Calculated properties

With RPBE, we obtain for a Ge dangling bond (backed by three Ge) near the interface of Al2O3 on Ge(001) (0.6 Å into the Ge from interface 2, the lower (001) face of Ge against Al2O3, total charge 0, reaction: among the atoms of Ge• + HCl, a step that breaks O-Al, Al-Cl, O-H and Al-Cl and forms Ge-Cl, Ge-H and Al-O) (remark: one path at one site in one model; a more direct path may be much lower; more than one step, with one saddle converged; not checked against measurements) an energy of the transition state with respect to the neutral dangling bond plus free HCl of 2.46 eV.